Formula & Case & Theory & Remark & 50 eV total electron ionisation (EI) cross-section [Å²] & 70 eV total electron ionisation (EI) cross-section [Å²] & 100 eV total electron ionisation (EI) cross-section [Å²] & 200 eV total electron ionisation (EI) cross-section [Å²] & 500 eV total electron ionisation (EI) cross-section [Å²] & 1000 eV total electron ionisation (EI) cross-section [Å²] \\
\hline
gaseous V(vinyl)4 & name: tetravinylvanadium & binary-encounter-Bethe (BEB) theory on Hartree-Fock orbitals with an ωB97M-V threshold & not checked against measurements & 22.1 & 23.2 & 22.6 & 17.9 & 10.6 & 6.41 \\
gaseous As(vinyl)2 & name: divinylarsenic & binary-encounter-Bethe (BEB) theory on G0W0 levels//ωB97X-D3(BJ) & not checked against measurements & 14.5 & 14.9 & 14.1 & 10.7 & 6.12 & 3.66 \\
gaseous NbBr4 & name: niobium tetrabromide & binary-encounter-Bethe (BEB) theory on G0W0 levels//ωB97X-D3(BJ) & not checked against measurements & 21.4 & 21.6 & 20.2 & 15.2 & 8.55 & 5.09 \\
gaseous Co(MeCp)2 & name: bis(methylcyclopentadienyl)cobalt & binary-encounter-Bethe (BEB) theory on G0W0 levels//ωB97X-D3(BJ) & not checked against measurements & 32.8 & 34.7 & 34.1 & 27.7 & 16.7 & 10.3 \\